{"compound": "bare Cu(111) slab", "system": "surface Cu atom (bonded to 9 Cu, and to F of the adsorbate; level with the adsorbate-free surface's top heavy atom; one of 7 alike) beside reacted BrF3 (split into Br (on Cu) and 3 × F (on Cu)), areal coverage of 1.14 per square nanometer", "method": "RPBE ΔSCF on r2SCAN+rVV10 geometries", "remark": "its lab check passed, but had no case like this; other products may be lower", "core-level Cu 2p3/2 binding energy (from the Fermi level, calibrated to one measured line) [eV]": 932.38, "core-level Cu 2p3/2 binding-energy shift (relative to the substrate's own line) [eV]": -0.43}